## CdSiCS in P3m1
DFT (PBEsol) results
energy of formation: 0.05 eV/atom

## Sr2TiZrO6 in P4/mmm
DFT (PBEsol) results
energy of formation: -3.31 eV/atom